First-principles data

PBEsol on HSE06 geometries predicts that interstitial H (charge -1; 9.0 Å into the Si from the interface; nearest its centre are H at 0.0 Å, Si at 1.7 Å and Si at 2.4 Å) in a stack of SiO2/Si(001) under 1.5% biaxial compressive strain (remark: atoms' shifts narrowly missed their lab check; one small model of the interface) has a defect-induced initial-state ΔEB(Si 2p) for one atom at a distance of 1.7 Å from the defect center of -0.38 eV, an initial-state contribution to the defect-induced Si 2p binding-energy shift ΔEB, averaged over 2 atoms at a distance of 2.4 Å from the defect center of -0.34 eV, a defect-induced initial-state ΔEB(Si 2p) for one atom at a distance of 2.5 Å from the defect center of -0.32 eV, an initial-state contribution to the defect-induced Si 2p binding-energy shift ΔEB, averaged over 2 atoms at a distance of 2.6 Å from the defect center of -0.46 eV, a defect-induced initial-state ΔEB(Si 2p) for one atom at a distance of 2.7 Å from the defect center of -0.43 eV and an initial-state contribution to the defect-induced Si 2p binding-energy shift ΔEB, averaged over 3 atoms at a distance of 2.8 Å from the defect center of -0.27 eV.
PBEsol on HSE06 geometries gives a Si dangling bond (backed by two Si and one O) (charge 0; spin moment 1 μB; 0.5 Å into the Si from the Si/SiO2 interface at the channel's lower face; nearest its centre are Si at 0.0 Å, O at 1.6 Å and Si at 2.3 Å) in a stack of HfO2/SiO2 on Si(001) (remark: atoms' shifts narrowly missed their lab check; one small model of the interface) a defect-induced initial-state ΔEB(Si 2p) for one atom at a distance of 0.0 Å from the defect center of 0.11 eV, a defect-induced initial-state ΔEB(O 1s) for one atom at a distance of 1.6 Å from the defect center of 0.10 eV, an initial-state contribution to the defect-induced Si 2p binding-energy shift ΔEB, averaged over 2 atoms at a distance of 2.3 Å from the defect center of 0.06 eV, a defect-induced initial-state ΔEB(Si 2p) for one atom at a distance of 3.2 Å from the defect center of 0.03 eV, a defect-induced initial-state ΔEB(Si 2p) for one atom at a distance of 3.6 Å from the defect center of 0.02 eV and a defect-induced initial-state ΔEB(Si 2p) for one atom at a distance of 3.7 Å from the defect center of 0.00 eV.